The (001) surface of rock-salt HfN in Fm-3m (4.5 Å film) was studied in PBE, where its surface energy per unit area equals 1.5 J/m^2.
Within PBE+D3, a (010)-oriented surface of monoclinic BaSeS in No. 9 (7.2 Å thick film) (remark: doubtful: it includes the strain energy of another functional's geometry) is found to have a surface energy per unit area of 0.7 J/m^2.
Within LDA, a (100)-oriented surface of alpha-MgH<sub>2</sub> (20.1 Å thick film) (remark: doubtful: it includes the strain energy of another functional's geometry) is found to have a surface energy per unit area of 0.7 J/m^2.
Within SevenNet-l3i5 (machine-learned potential), the (11-20) surface of Li2NbBiO6 in R-3 (7.8 Å film) is found to have a surface energy per unit area of 0.9 J/m^2.
A (11-20)-oriented surface of trigonal SrZn<sub>2</sub>N<sub>2</sub> in No. 164 (5.4 Å thick film) was studied in PBE, where its surface energy per unit area equals 1.1 J/m^2.
Within optB88-vdW, a (110)-oriented surface of tetragonal NbAs in No. 109 (7.3 Å thick film) (remark: doubtful: it includes the strain energy of another functional's geometry) is found to have a surface energy per unit area of 1.9 J/m^2.
A (100)-oriented surface of monoclinic WMoSi<sub>4</sub> in No. 12 (15.7 Å thick film) was studied in SevenNet-0 (machine-learned potential), where its surface energy per unit area equals 1.2 J/m^2.
The (11-20) surface of δ-WN in P-6m2 (7.2 Å film) was studied in PBE, where its surface energy per unit area equals 1.8 J/m^2.
Within LDA, a (001)-oriented surface of tetragonal ZrS in No. 129 (5.4 Å thick film) is found to have a surface energy per unit area of 0.5 J/m^2.
A (11-20)-oriented surface of trigonal CdHgSe<sub>2</sub> in No. 156 (8.8 Å thick film) was studied in PBE, where its surface energy per unit area equals 0.2 J/m^2.
When CdO (Fm-3m) is measured, the mean surface energy is 0.5 J/m² (rough surface enthalpy from heat of dissolution of powder, heat of solution calorimetry). Within revPBE, the (110) surface of CdO in Fm-3m (6.7 Å film) (remark: doubtful: it includes the strain energy of another functional's geometry) is found to have a surface energy per unit area of 0.9 J/m^2.
A (11-20)-oriented surface of rhombohedral TiWC<sub>2</sub> in No. 166 (9.1 Å thick film) was studied in PBE (remark: doubtful: it includes the strain energy of another functional's geometry), where its surface energy per unit area equals 2.9 J/m^2.